crystal, symmetry, case, method, remark, result
SnPt2SSe5, "P3m1, no. 156", (0001) in-plane biaxial strain of -1.2%, r2SCAN+D3(BJ), doubtful, calculated E_gap 0.4 eV
Sn4Si9C, "Cm, no. 8", "ε_[001] = -0.8%, uniaxial", HISS+SOC, -, E(ε) − E(0) 0.715 meV per atom; σ_uniaxial (tensile > 0) -1.377 GPa
AlBNSb, "P3m1, no. 156", -, r2SCAN+rVV10, -, lattice parameter a 3.241 Å; c 19.59 Å; mass density 4.853 g cm⁻³; average distance from each atom to its closest neighbor 1.986 Å
Co4Ga3Pb, "R-3m, no. 166", -, DFT-PBEsol, -, mean atomic volume 13 A^3/atom